RPBE//rev-vdW-DF2 gives Ru(10-15) with adsorbed CH3CHO (remark: the same calculation in rev-vdW-DF2 missed its lab check) an Ead (negative = bound) of -0.88 eV and a reaction energy to form it from the gases CH4, H2O and H2 of 1.83 eV. optB88-vdW//rev-vdW-DF2 gives NH3 on Ir(111) with 7.8 preadsorbed NH per nm² (A = 1.03 nm²) (remark: the same calculation in rev-vdW-DF2 missed its lab check on clean surfaces) an Ead (negative = bound) of -0.65 eV and an adsorption energy penalty vs. the clean surface (positive = weaker binding) of 0.63 eV. RPBE//rev-vdW-DF2 gives chd adsorbed on Al-terminated RuAl(100) precovered with 9.3 Al per nm² (1.07 nm² cell, chd: 1,3-cyclohexadiene) (remark: the same calculation in rev-vdW-DF2 missed its lab check on clean surfaces) an Ead (negative = bound) of -0.42 eV and an adsorption energy penalty vs. the clean surface (positive = weaker binding) of 0.30 eV. vdW-DF2 gives tricarbonyl(1,3-cyclohexadiene)ruthenium adsorbed on TiN(111), with a full layer of O in the places of the next N, and H on one O in three (intact molecule, surface coverage 1.08 nm^-2) (remark: not checked against measurements; an idealized termination) an energy of adsorption, negative when adsorption is favorable of -0.72 eV.